* Au2 Sr3 (R3̄): DFT-r2SCAN (remark: without LO-TO splitting) highest zone-center phonon 132 cm-1